Computed values

At the HSE06 with spin-orbit coupling level, CdIBr (space group Pmn21) shows a HSE06 band gap including spin-orbit coupling of 2.53 eV, a VB-edge spin splitting Δv from HSE06 of 88 meV, a VBM Rashba splitting coefficient calculated with HSE06 of 0.98 eV Å, a fraction of the valence-band-edge spin texture along a single axis (HSE06) of 100 %, an overall single-axis fraction of the VBM spin texture (HSE06) of 100 % and a HSE06 spin splitting at the conduction band minimum of 9 meV.
At the HSE06 with spin-orbit coupling level, La4BiO4(SO4)(OH)S2 (space group Pm) shows a HSE06 band gap including spin-orbit coupling of 1.60 eV, a VB-edge spin splitting Δv from HSE06 of 28 meV, a VBM Rashba splitting coefficient calculated with HSE06 of 0.40 eV Å, a fraction of the valence-band-edge spin texture along a single axis (HSE06) of 64 %, an overall single-axis fraction of the VBM spin texture (HSE06) of 64 % and a HSE06 spin splitting at the conduction band minimum of 148 meV.